Computed values

- H2 on the (110) surface of molybdenum precovered with 10.7 fluorine atoms per nm², slab area 1.12 × 10⁻¹⁴ cm² per cell: r²SCAN+rVV10//rev-vdW-DF2 (remark: the same calculation in rev-vdW-DF2 missed its lab check on clean surfaces; an adsorbed state may be short-lived; it may split as it lands; the layer has a lower arrangement that the search missed) change in E_ads with respect to the pristine surface (positive = less strongly bound) 0.17 eV
- Co(iPr-amd)2 adsorbed on Si-terminated CoSi2(111) precovered with 5.4 Cl per nm², 1.49 nm² cell, iPr-amd: N,N'-diisopropylacetamidinate: RPBE//rev-vdW-DF2 (remark: the same calculation in rev-vdW-DF2 missed its lab check on clean surfaces; includes a transfer of charge that depends on the cell, and is probably overstated; may be bound too weakly, as this method favours another spin; it binds differently on the clean surface) change in E_ads with respect to the pristine surface (positive = less strongly bound) -1.35 eV
- Rh(acac)(CO)2 adsorbed on Rh(111) precovered with 10.2 O per nm², 1.57 nm² cell, acac: acetylacetonate: rev-vdW-DF2 (remark: this method missed its lab check on clean surfaces; it binds differently on the clean surface) change in E_ads with respect to the pristine surface (positive = less strongly bound) 2.18 eV
- Ni(CH2CHCH2)Cp adsorbed on Al/Ni-terminated NiAl(110) precovered with 0.6 Ni(Cp) per nm², slab area 1.64 × 10⁻¹⁴ cm² per cell: rev-vdW-DF2 (remark: this method missed its lab check on clean surfaces; the clean surface's cell may differ in width) change in E_ads with respect to the pristine surface (positive = less strongly bound) -0.11 eV